{"compound": "NaAlSi", "space_group": "P4/nmm", "method": "r²SCAN+D3(BJ)", "remark": "doubtful: it includes the strain energy of another functional's geometry", "E_f [eV/atom]": -0.16}
{"compound": "La₂AgCu", "space_group": "Pmc2₁", "method": "PBEsol", "E_f [eV/atom]": -0.17}
{"compound": "Pb₆HfO₈", "space_group": "Fm3̄m", "method": "SevenNet-0 (machine-learned potential)", "E_f [eV/atom]": -1.47}
{"compound": "Au₅Ag₂Al", "space_group": "Pbam", "method": "PET-OMAD-S (machine-learned potential)", "E_f [eV/atom]": -0.15}
{"compound": "BaCaZn₂Ge₂", "space_group": "P3̄m1", "method": "r2SCAN", "remark": "doubtful: it includes the strain energy of another functional's geometry", "E_f [eV/atom]": -0.60}
{"compound": "Ti₃Pd₄", "space_group": "I4/mmm", "method": "rev-vdW-DF2", "remark": "doubtful: it includes the strain energy of another functional's geometry", "E_f [eV/atom]": -0.59}
{"compound": "zinc germanium diarsenide", "space_group": "Ama2", "method": "HSE06", "remark": "doubtful: it includes the strain energy of another functional's geometry", "E_f [eV/atom]": -0.20, "measured": "ZnGeAs2 (I-42d): formation enthalpy -73.2 kJ/mol"}
{"compound": "Ta₄Rh₅In", "space_group": "P4/mmm", "method": "MS0", "remark": "doubtful: it includes the strain energy of another functional's geometry", "E_f [eV/atom]": -0.51}
{"compound": "chromium tetraphosphide", "space_group": "C2/c", "method": "PET-OMat-S (machine-learned potential)", "E_f [eV/atom]": -0.30}
{"compound": "MnCr2TeO8", "space_group": "Cmmm", "method": "r²SCAN+rVV10", "remark": "not the ground state", "E_f [eV/atom]": -1.94}
{"compound": "Pt₁₂Si₃Ge", "space_group": "Cm", "method": "PBEsol", "E_f [eV/atom]": -0.50}
{"compound": "Ba₂CaB₂Se₂S₄", "space_group": "P1̄", "method": "r²SCAN-L", "remark": "doubtful: it includes the strain energy of another functional's geometry", "E_f [eV/atom]": -1.49}
{"compound": "Hf₃Te₂Se₄", "space_group": "Pm", "method": "GAM", "remark": "doubtful: it includes the strain energy of another functional's geometry", "E_f [eV/atom]": -0.66}
{"compound": "SrLaAg₂Ge₂", "space_group": "P3̄m1", "method": "PET-OMAD-S (machine-learned potential)", "remark": "doubtful: it relaxed to a cell whose proportions differ from the given one's by over 8%", "E_f [eV/atom]": -0.60}
{"compound": "Si₂GeSn", "space_group": "P2/m", "method": "rSCAN", "E_f [eV/atom]": 0.15}
{"compound": "Hf₃Rh₂Co", "space_group": "P4/mmm", "method": "r2SCAN", "remark": "doubtful: it includes the strain energy of another functional's geometry", "E_f [eV/atom]": -0.67}
{"compound": "Sn2GeC", "space_group": "C2/m", "method": "r2SCAN", "E_f [eV/atom]": 0.53}
{"compound": "CoNi₂Sn₄", "space_group": "C2/m", "method": "PBEsol", "E_f [eV/atom]": -0.23}
{"compound": "SrAu₃Sn₃", "space_group": "Pmmn", "method": "SOGGA", "remark": "doubtful: it includes the strain energy of another functional's geometry", "E_f [eV/atom]": -0.47}
{"compound": "In4SnTe5", "space_group": "I4/mmm", "method": "r²SCAN+SOC", "remark": "doubtful: it includes the strain energy of another functional's geometry", "E_f [eV/atom]": -0.34}
{"compound": "Ag₂SnGeSi₂P₆", "space_group": "P1", "method": "HSE06", "E_f [eV/atom]": -0.07}
{"compound": "Y₂CoIn", "space_group": "Cmcm", "method": "PBEsol", "E_f [eV/atom]": -0.29}
{"compound": "CdHg₂ZnS₄", "space_group": "I4̄2m", "method": "mBEEF", "remark": "doubtful: it includes the strain energy of another functional's geometry", "E_f [eV/atom]": -0.48}
{"compound": "Ga₄BNP₄", "space_group": "Cm", "method": "PBEsol", "E_f [eV/atom]": -0.29}
{"compound": "Ti₂Al₃", "space_group": "I4/mmm", "method": "optB86b-vdW", "remark": "doubtful: it includes the strain energy of another functional's geometry", "E_f [eV/atom]": -0.15}
{"compound": "TiNb₃S₈", "space_group": "P3̄m1", "method": "LDA", "E_f [eV/atom]": -1.40}
{"compound": "Co2Ni2InSnSb2", "space_group": "Pmm2", "method": "PBEsol", "E_f [eV/atom]": -0.16}
{"compound": "Ba₄NaAgLi₂Te₄F₄", "space_group": "I4̄2m", "method": "HSE06", "E_f [eV/atom]": -2.39}
{"compound": "BaAu₂AgGa", "space_group": "I4̄m2", "method": "r2SCAN", "E_f [eV/atom]": -0.49}
{"compound": "La8GeSe4S3", "space_group": "R-3m", "method": "PBEsol", "E_f [eV/atom]": -1.98}
{"compound": "Ga3Al4N7", "space_group": "R-3m", "method": "MS-PBEl", "remark": "doubtful: it includes the strain energy of another functional's geometry", "E_f [eV/atom]": -0.65}
{"compound": "TiNbAl₃Pt₃", "space_group": "Pmm2", "method": "PET-OMAD-S (machine-learned potential)", "E_f [eV/atom]": -0.65}